Calculated properties

interstitial O near the interface of amorphous Al2O3 on amorphous SiO2, 2.0 Å into the amorphous Al2O3 from interface 1, bonded to 3 Al at charge +2, bonded to 4 Al at charge -2 by HSE06 (remark: one site in one model; the defect moves or rebonds away from this site) => net spin polarization N↑ − N↓ in charge state +1 1 μB, d<sub>min</sub> of the O atom (bond to Al, q = +1) 1.753 Å, IAO atomic charge of O for the defect in charge state +1 -0.90 e, highest Hirshfeld atomic spin density, on O, q = +1 0.51 μB
amorphous In-Zn oxide (In:Zn = 5:1), In atom (neighbours O at 2.07, 2.10, 2.34 and 2.52 Å; H at 1.80 Å; nearest metal In at 3.25 Å; 1.8 Å from the defect) at an O vacancy holding two H (charge 0; as two H on metals; the missing O was bonded to 2 In and 1 Zn; nearest metals Zn at 2.0 Å, In at 2.2 Å, In at 2.5 Å, Zn at 2.7 Å and In at 3.5 Å) by r²SCAN (remark: such values missed their lab check, which had only other elements; a learned potential made the glass; includes a lasting rearrangement of the glass) => indium-115 quadrupolar coupling C_Q 366 MHz, asymmetry parameter of the nuclear quadrupole interaction 0.42
a-InZnO (In:Zn = 1:3), O atom (bonded to 1 In and 3 Zn; 2.73 Å from the defect) at an O vacancy with one H 2.2 Å away (charge -1; as H on metal; the missing O was bonded to 1 In and 3 Zn; the metals nearest to the vacant site are Zn at 1.6 Å, In at 1.9 Å, Zn at 2.1 Å, Zn at 2.2 Å and Zn at 3.2 Å) by r²SCAN (remark: such values missed their lab check; a learned potential made the glass; the structure isn't a minimum in HSE06; it may ionize in a larger cell; metals trap two of the electrons, and in HSE06 such forms are almost never as stable as charge +1) => C_Q (e²qQ/h) of ¹⁷O 2.08 MHz, asymmetry parameter of the nuclear quadrupole interaction 0.65
3C-SiC (F-43m) with S on 1.56% of the Si sites (7.6×10²⁰ cm⁻³), periodic array of neutral dopants, at the undoped r2SCAN lattice, site symmetry -43m, no spin-orbit coupling by LAK on r²SCAN geometries (remark: the same calculation in HSE06 missed its lab check; another form is close in energy, and other methods may prefer it) => optical effective mass m*<sub>opt</sub> from rigidly filling the undoped host's conduction band with as many electrons 0.379 m0, ħω_p (unscreened, undoped host in the RBA, equal electron density) 2.34 eV
GaN(0001), with OH on three in four of the top Ga atoms and H<sub>2</sub>O on the rest, reaction O-H* + ZnEt2 → O-ZnEt* + C2H6 (first ligand exchange), 1.05 nm² cell by r²SCAN+rVV10 (remark: other bonds change too; the polar slab has an unscreened field; the saddle covers only a later part of the step) => q<sub>Bader</sub> of the reacting O atom at the TS -1.26 e, q<sub>Bader</sub> of the reacting H atom at the TS -0.02 e, q<sub>Bader</sub> of the reacting Zn atom at the TS 1.08 e, q<sub>Bader</sub> of the reacting C atom at the TS 0.05 e
Ga vacancy near the interface between Al<sub>2</sub>O<sub>3</sub> and As-terminated In<sub>0.5</sub>Ga<sub>0.5</sub>As(001), 2.4 Å into the In0.5Ga0.5As from interface 1, the upper As-terminated (001) face of In0.5Ga0.5As against Al2O3, at a site bonded to 4 As by TASK (remark: one site in one model; the defect moves or rebonds away from this site; includes a wider rearrangement of the stack; not converged with the cell's size; the same calculation in HSE06 missed its lab check) => energy of the +1/-1 transition level relative to the valence-band edge of In<sub>0.5</sub>Ga<sub>0.5</sub>As 0.10 eV
intermediate of the gas-phase ligand exchange YCp3 + AlCl3 → YCp2Cl + AlCpCl2, singlet, with both the old and the new bonds by r²SCAN-D4//ωB97X-D3(BJ) (remark: not checked against measurements) => ΔH_298 with respect to the isolated reactants -129.4 kJ mol⁻¹
MgZn7Se8 (space group F-43m), Ag on Mg's site, an ordered alloy by r²SCAN with HSE06 band edges + a polaron self-interaction correction (remark: less sure for a partly filled d or f shell; may be too deep; the host's gap may be too narrow; this method missed its lab check) => charge-state transition level (0/-) referenced to the VBM 0.90 eV, charge-state transition level (0/-) under the CBM 1.60 eV